DFT results

## α-Ta2C [P-3m1], dilute Cu impurity
r²SCAN results
ΔH_sol(Cu): 2.76 eV
heat of solution of copper at its solubility limit: 2.76 eV
ΔV_rel(Cu): -2.5 Å^3
solution enthalpy difference (at saturation minus from the element): 0.00 eV

## ordered Hf0.5Ti0.5B2 [P6/mmm], dilute Cu impurity
r²SCAN results
ΔH_sol(Cu): 1.45 eV
heat of solution of copper at its solubility limit: 1.49 eV
ΔV_rel(Cu): 9.1 Å^3
solution enthalpy difference (at saturation minus from the element): 0.04 eV

## HfN [P63/mmc], dilute Cu solute
r²SCAN results
ΔH_sol(Cu): 1.92 eV
heat of solution of copper at its solubility limit: 1.92 eV
ΔV_rel(Cu): -2.0 Å^3
solution enthalpy difference (at saturation minus from the element): 0.00 eV

## HfTa2N2 [R-3m], dilute Cu impurity
r²SCAN results
ΔH_sol(Cu): 1.25 eV
heat of solution of copper at its solubility limit: 1.25 eV
ΔV_rel(Cu): -0.7 Å^3
solution enthalpy difference (at saturation minus from the element): 0.00 eV